Computed values

DFT (r2SCAN) run on ordered AlAs0.5P0.5 [P3m1], superlattice period 4 + 4 finished: directional harmonic mean hole mass ⟨1/m_h*⟩⁻¹ = 0.414 mₑ
DFT (LDA) run on CuSr2O2Br [R-3m] (remark: doubtful) finished: directional harmonic mean hole mass ⟨1/m_h*⟩⁻¹ = 7.220 mₑ
DFT-PBE run on Cd2MgZnTe4 [P2221], 2 + 2 superlattice finished: directional harmonic mean hole mass ⟨1/m_h*⟩⁻¹ = 0.227 mₑ
rev-vdW-DF2 run on SnCaF2I2 [P4mm] finished: directional harmonic mean hole mass ⟨1/m_h*⟩⁻¹ = 0.988 mₑ
DFT (r2SCAN) run on Li2Rb2SeS [P21/m], superlattice period 4 + 4 finished: directional harmonic mean hole mass ⟨1/m_h*⟩⁻¹ = 1.212 mₑ
DFT (LDA) run on ordered WS0.5Se1.5 [P3m1] finished: directional harmonic mean hole mass ⟨1/m_h*⟩⁻¹ = 0.805 mₑ
WC run on ordered Mg0.25Cd0.75S [P-43m] finished: directional harmonic mean hole mass ⟨1/m_h*⟩⁻¹ = 0.379 mₑ
PBEsol+D3(BJ) run on ordered Al0.5Ga0.5P [P-4m2], superlattice period 3 + 3 finished: directional harmonic mean hole mass ⟨1/m_h*⟩⁻¹ = 0.287 mₑ
revPBE run on B4AsPSb2 [R3m], superlattice period 2 + 2 finished: directional harmonic mean hole mass ⟨1/m_h*⟩⁻¹ = 0.242 mₑ
DFT (r2SCAN) run on BiLaTe2F2 [P3m1], superlattice period 2 + 2 finished: directional harmonic mean hole mass ⟨1/m_h*⟩⁻¹ = 0.914 mₑ
DFT-PBE run on MgCd3Se2S2 [Cmm2], 1 + 1 superlattice finished: directional harmonic mean hole mass ⟨1/m_h*⟩⁻¹ = 0.355 mₑ
DFT-PBE run on KLiTaNbO6 [R3], 2 + 2 superlattice (remark: doubtful) finished: directional harmonic mean hole mass ⟨1/m_h*⟩⁻¹ = 1.867 mₑ
DFT (r2SCAN) run on Pb2TlKI6 [Amm2], superlattice period 1 + 1 (remark: doubtful) finished: directional harmonic mean hole mass ⟨1/m_h*⟩⁻¹ = 0.718 mₑ
AM05 run on WMoSe2S2 [P-6m2], 4 + 4 superlattice finished: directional harmonic mean hole mass ⟨1/m_h*⟩⁻¹ = 0.828 mₑ
DFT-PBEsol run on AlGaAsP [Pm], superlattice period 3 + 3 finished: directional harmonic mean hole mass ⟨1/m_h*⟩⁻¹ = 0.254 mₑ
rev-vdW-DF2 run on WMoSe2Te2 [P3m1] finished: directional harmonic mean hole mass ⟨1/m_h*⟩⁻¹ = 1.114 mₑ
DFT (r2SCAN) run on InGaPAs [Pmm2], 1 + 1 superlattice finished: directional harmonic mean hole mass ⟨1/m_h*⟩⁻¹ = 0.131 mₑ, Voigt–Reuss–Hill shear modulus = 39.64 GPa, polycrystalline Young's modulus (Hill) = 100.1 GPa, Hill-averaged Poisson ratio = 0.262, empirically estimated Vickers hardness = 5.986 GPa, polycrystalline longitudinal sound velocity = 4.965 km/s
DFT (LDA) run on ordered SnSe0.5S0.5 [Pmc21] finished: directional harmonic mean hole mass ⟨1/m_h*⟩⁻¹ = 0.328 mₑ
PBE+D3(BJ) run on ordered Na0.5Li0.5Se [P63/mmc] finished: directional harmonic mean hole mass ⟨1/m_h*⟩⁻¹ = 0.648 mₑ
DFT-PBEsol run on PbSnSTe [Pm], superlattice period 1 + 1 (remark: doubtful) finished: directional harmonic mean hole mass ⟨1/m_h*⟩⁻¹ = 0.141 mₑ
DFT-PBE run on GaAlInN3 [Pmm2], superlattice period 2 + 2 finished: directional harmonic mean hole mass ⟨1/m_h*⟩⁻¹ = 0.379 mₑ
DFT-PBE run on LuYO3 [P3m1], superlattice period 3 + 3 finished: directional harmonic mean hole mass ⟨1/m_h*⟩⁻¹ = 0.876 mₑ
mBJ run on lithium tetraselenophosphate (Li3PSe4) [I-42m] finished: directional harmonic mean hole mass ⟨1/m_h*⟩⁻¹ = 1.280 mₑ
DFT-PBEsol run on KSnP [P63mc] finished: directional harmonic mean hole mass ⟨1/m_h*⟩⁻¹ = 0.384 mₑ